- nordenskiöldine (CaSn(BO3)2): DD-RSH-CAM calculated band gap by DD-RSH-CAM 8.03 eV
- sodium hexafluorophosphate (NaPF6) (Fm-3m): DD-RSH-CAM calculated band gap by DD-RSH-CAM 15.93 eV
- ZnBeSi2N4 (I-4): DD-RSH-CAM calculated band gap by DD-RSH-CAM 5.60 eV
- SrSn2Br6 (C2/m): DD-RSH-CAM calculated band gap by DD-RSH-CAM 4.25 eV
- InSbO3 (R-3): DD-RSH-CAM calculated band gap by DD-RSH-CAM 1.87 eV